Simulation summary

r²SCAN+rVV10 gives initially bare Mo(100), after adsorbing 2.5 Cl per nm² (0.79 nm² cell) (remark: from a provisional projection; r2SCAN+rVV10's magnetism here may be an artefact) a mean ICOHP per Cl–Mo bond, added Cl with 2 Mo neighbours of -2.56 eV and an ICOBI bond index of the Cl–Mo bonds, averaged over added Cl with Mo coordination number 2 of 0.38.